{"formula": "tetragonal C5Ta2TiW2", "sg": "I4/mmm, No. 139", "case": "(110)-oriented surface, thickness t = 4.4 Å", "xc": "PET-MAD-S 1.6 (machine-learned potential)", "surface energy per unit area [J m⁻²]": 1.45}
{"formula": "trigonal Al4As2PSb", "sg": "P3m1, No. 156", "case": "(11-20)-oriented surface, thickness t = 10.2 Å", "xc": "DFT (PBE)", "surface energy per unit area [J m⁻²]": 0.52}
{"formula": "FePd2Ni4", "sg": "C2/m", "case": "(100) surface, 4.2 Å film", "xc": "DFT (r2SCAN)", "remark": "doubtful: it includes the strain energy of another functional's geometry", "surface energy per unit area [J m⁻²]": 1.94}
{"formula": "tetragonal GaIn2NSb2", "sg": "I-4m2, No. 119", "case": "(100)-oriented surface, thickness t = 4.1 Å", "xc": "DFT (PBEsol)", "surface energy per unit area [J m⁻²]": 0.37}
{"formula": "In", "sg": "R-3m", "case": "(0001) surface, 14.2 Å film", "observed": "In (I4/mmm): mean surface energy 0.674 J/m² (high temperature, near melting point)", "xc": "DFT (PBEsol)", "remark": "doubtful: it includes the strain energy of another functional's geometry", "surface energy per unit area [J m⁻²]": 0.42}
{"formula": "orthorhombic Si2TiZr", "sg": "Pmn2_1, No. 31", "case": "(010)-oriented surface, thickness t = 13.5 Å", "xc": "PET-OMat-S (machine-learned potential)", "surface energy per unit area [J m⁻²]": 2.20}
{"formula": "rhombohedral Ga2NP", "sg": "R3m, No. 160", "case": "(11-20)-oriented surface, thickness t = 7.1 Å", "xc": "optB88-vdW", "remark": "doubtful: it includes the strain energy of another functional's geometry", "surface energy per unit area [J m⁻²]": 0.66}
{"formula": "orthorhombic HfN3NbZr", "sg": "Imm2, No. 44", "case": "(010)-oriented surface, thickness t = 6.7 Å", "xc": "DFT-LDA", "remark": "doubtful: it includes the strain energy of another functional's geometry", "surface energy per unit area [J m⁻²]": 1.94}
{"formula": "rhombohedral AlCu", "sg": "R-3m, No. 166", "case": "(10-10)-oriented surface, thickness t = 6.3 Å", "xc": "AM05", "remark": "doubtful: it includes the strain energy of another functional's geometry", "surface energy per unit area [J m⁻²]": 1.38}
{"formula": "orthorhombic Co2Cu3", "sg": "Immm, No. 71", "case": "(001)-oriented surface, thickness t = 6.3 Å", "xc": "MACE-MPA-0 (machine-learned potential)", "surface energy per unit area [J m⁻²]": 2.85}
{"formula": "monoclinic HfN6Ti5", "sg": "C2/m, No. 12", "case": "(100)-oriented surface, thickness t = 19.4 Å", "xc": "PET-OMat-S (machine-learned potential)", "surface energy per unit area [J m⁻²]": 1.39}
{"formula": "orthorhombic Al2N5Sc3", "sg": "Immm, No. 71", "case": "(010)-oriented surface, thickness t = 6.6 Å", "xc": "DFT (r2SCAN)", "remark": "doubtful: it includes the strain energy of another functional's geometry", "surface energy per unit area [J m⁻²]": 1.23}
{"formula": "tetragonal AsCaFe2P", "sg": "I4mm, No. 107", "case": "(100)-oriented surface, thickness t = 7.7 Å", "xc": "DFT (PBEsol)", "remark": "doubtful: it includes the strain energy of another functional's geometry", "surface energy per unit area [J m⁻²]": 1.93}
{"formula": "orthorhombic MoN2Ti2V", "sg": "Imm2, No. 44", "case": "(100)-oriented surface, thickness t = 4.0 Å", "xc": "DFT-LDA", "remark": "doubtful: it includes the strain energy of another functional's geometry", "surface energy per unit area [J m⁻²]": 2.31}
{"formula": "cubic MgZr3", "sg": "Pm-3m, No. 221", "case": "(111)-oriented surface, thickness t = 7.7 Å", "xc": "PET-OMat-S (machine-learned potential)", "surface energy per unit area [J m⁻²]": 1.38}
{"formula": "rhombohedral AlGa4Sb5", "sg": "R3m, No. 160", "case": "(11-20)-oriented surface, thickness t = 8.8 Å", "xc": "PET-OMat-S+D3(BJ) (machine-learned potential)", "surface energy per unit area [J m⁻²]": 0.68}
{"formula": "trigonal GaIn5N6", "sg": "P31m, No. 157", "case": "(10-10)-oriented surface, thickness t = 10.4 Å", "xc": "PET-OMAD-S (machine-learned potential)", "surface energy per unit area [J m⁻²]": 1.45}
{"formula": "trigonal BrClCuLi", "sg": "P3m1, No. 156", "case": "(11-20)-oriented surface, thickness t = 15.5 Å", "xc": "PET-OMAD-S (machine-learned potential)", "surface energy per unit area [J m⁻²]": 0.04}
{"formula": "4H hexagonal metallic silver", "case": "(10-10)-oriented surface, thickness t = 9.9 Å", "observed": "Ag (Fm-3m): mean surface energy 1.14 J/m² (crystal-vapor)", "xc": "SCC-DFTB (tight binding)", "surface energy per unit area [J m⁻²]": 1.12}
{"formula": "orthorhombic tungsten hemicarbide", "sg": "Pbcn, No. 60", "case": "(001)-oriented surface, thickness t = 5.2 Å", "xc": "r2SCAN+SOC", "remark": "doubtful: it includes the strain energy of another functional's geometry", "surface energy per unit area [J m⁻²]": 3.18}
{"formula": "TiWO5", "sg": "Pmn21", "case": "(100) surface, 3.8 Å film", "xc": "DFT (r2SCAN)", "surface energy per unit area [J m⁻²]": 0.55}
{"formula": "trigonal Cd3S2Se", "sg": "P3m1, No. 156", "case": "(11-20)-oriented surface, thickness t = 4.3 Å", "xc": "DFT-LDA", "remark": "doubtful: it includes the strain energy of another functional's geometry", "surface energy per unit area [J m⁻²]": 0.40}
{"formula": "monoclinic Fe6Mn", "sg": "C2/m, No. 12", "case": "(100)-oriented surface, thickness t = 4.4 Å", "xc": "DFT (PBE)", "surface energy per unit area [J m⁻²]": 2.66}
{"formula": "monoclinic BaPSe3", "sg": "P2_1/c, No. 14", "case": "(010)-oriented surface, thickness t = 8.1 Å", "xc": "MACE-MPA-0+D3(BJ) (machine-learned potential)", "surface energy per unit area [J m⁻²]": 0.54}
{"formula": "α-GeTe", "sg": "R3m", "case": "(11-20) surface, 10.4 Å film", "xc": "DFT (PBE)", "remark": "doubtful: it includes the strain energy of another functional's geometry", "surface energy per unit area [J m⁻²]": 0.29}
{"formula": "double perovskite strontium nickel tungstate", "sg": "I4/m, No. 87", "case": "(100)-oriented surface, thickness t = 8.4 Å", "xc": "DFT (PBE)", "remark": "not the ground state", "surface energy per unit area [J m⁻²]": 0.99}
{"formula": "orthorhombic lithium metagermanate", "sg": "Cmc2_1, No. 36", "case": "(100)-oriented surface, thickness t = 14.5 Å", "xc": "DFT (PBE)", "surface energy per unit area [J m⁻²]": 0.54}
{"formula": "Cu2Sb-type manganese aluminum germanide", "sg": "P4/nmm, No. 129", "case": "(001)-oriented surface, thickness t = 17.5 Å", "xc": "DFT-LDA", "remark": "doubtful: it includes the strain energy of another functional's geometry", "surface energy per unit area [J m⁻²]": 1.67}
{"formula": "face-centered cubic palladium", "case": "(111)-oriented surface, thickness t = 4.5 Å", "observed": "Pd (fcc, Fm-3m): mean surface energy 2.1 J/m²", "xc": "DFT (PBE)", "surface energy per unit area [J m⁻²]": 1.35}
{"formula": "InGa3P4", "sg": "Cm", "case": "(010) surface, 9.8 Å film", "xc": "MS2", "remark": "doubtful: it includes the strain energy of another functional's geometry", "surface energy per unit area [J m⁻²]": 0.80}
{"formula": "trigonal InN3Sc2", "sg": "P-3m1, No. 164", "case": "(10-10)-oriented surface, thickness t = 11.3 Å", "xc": "PET-OMat-S (machine-learned potential)", "surface energy per unit area [J m⁻²]": 2.57}
{"formula": "rutile-type molybdenum(IV) oxide", "case": "(001)-oriented surface, thickness t = 6.7 Å", "xc": "WC", "surface energy per unit area [J m⁻²]": 1.73}